DFT results

## dried a-SiO2 slab with a free OH coverage of 1.4 nm⁻² and strained Si exposed at the surface, C atom (bonded to O and 2 C) of intact adsorbed acetone, coverage 0.69 per nm²
HSE06 ΔSCF on r²SCAN+rVV10 geometries results
remark: not checked against measurements; one small patch, and a learned potential made the glass; the surface is metastable, as it has a lower form; at best metastable, as a reacted form is lower; less sure, as electrons probably drifted into a level that the hole pulls down
core-level C 1s binding-energy shift (relative to C bonded to O and 2 C in gaseous acetone): 1.53 eV